Simulation summary

| compound | symmetry | case | method | defect's formation energy in mid-gap, under the growth that favours it [eV] |
|---|---|---|---|---|
| Lu₃RhO₆ | R-3 | point defect Ca_{Lu} | the study of a defect (r²SCAN+rVV10, against HSE06's band edges, with one trapped carrier's self-interaction removed) | -0.33 |
| chalcopyrite copper aluminium diselenide | - | point defect V_{Se} | the study of a defect (r²SCAN, against HSE06's band edges) | 2.40 |